Simulation summary

phonons alone in r²SCAN, at 300 K gives CsPt9CuSiAs2 [Amm2] a mean free path of electrons at 300 K in r2SCAN of 6.6 nm.

phonons alone in r²SCAN, at 300 K predicts that cubic Sb1 Te3 Y4 [Pm-3m, #221] has a mean free path of electrons at 300 K in r2SCAN of 4.5 nm.

phonons alone in r²SCAN, at 300 K predicts that Ti3Be4C5 [R-3m] has a mean free path of electrons at 300 K in r2SCAN of 20.1 nm.

phonons alone in r²SCAN, at 300 K gives HfPd2Au3 [C2/m] a mean free path of electrons at 300 K in r2SCAN of 8.9 nm.

phonons alone in r²SCAN, at 300 K predicts that hexagonal B2 Ho1 Rh3 [P6/mmm, #191] has a mean free path of electrons at 300 K in r2SCAN of 4.6 nm.

phonons alone in r²SCAN, at 300 K predicts that hexagonal ordered Zr₀.₂₅Ti₀.₇₅B₂ [P6/mmm, #191] has a mean free path of electrons at 300 K in r2SCAN of 38.1 nm.

phonons alone in r²SCAN, at 300 K predicts that Ni3GaTe2 [P63/mmc] has a mean free path of electrons at 300 K in r2SCAN of 6.3 nm.

phonons alone in r²SCAN, at 300 K predicts that tetragonal Ag10 Hf3 Pd5 Rh2 [P4/mmm, #123] has a mean free path of electrons at 300 K in r2SCAN of 17.4 nm.

phonons alone in r²SCAN, at 300 K predicts that tetragonal In4 N1 Sc4 [P4/mmm, #123] has a mean free path of electrons at 300 K in r2SCAN of 12.8 nm.

phonons alone in r²SCAN, at 300 K predicts that tetragonal Ge1 Mg1 Pm1 [I4/mmm, #139] has a mean free path of electrons at 300 K in r2SCAN of 6.3 nm.

phonons alone in r²SCAN, at 300 K predicts that monoclinic Li2 N7 Zr5 [C2/m, #12] has a mean free path of electrons at 300 K in r2SCAN of 2.9 nm.

phonons alone in r²SCAN, at 300 K gives tetragonal Au2 Sn1 Y2 [P4₂/mnm, #136] a mean free path of electrons at 300 K in r2SCAN of 8.1 nm.

phonons alone in r²SCAN, at 300 K predicts that CaCuZn4 [P-6m2] has a mean free path of electrons at 300 K in r2SCAN of 7.5 nm.

phonons alone in r²SCAN, at 300 K predicts that tetragonal Ga2 Mo1 Zn1 [I4/mmm, #139] has a mean free path of electrons at 300 K in r2SCAN of 45.9 nm.

phonons alone in r²SCAN, at 300 K predicts that C14 ScOs₂ has a mean free path of electrons at 300 K in r2SCAN of 2.0 nm.

phonons alone in r²SCAN, at 300 K gives Ti2MoC2N [P63/mmc] a mean free path of electrons at 300 K in r2SCAN of 1.7 nm.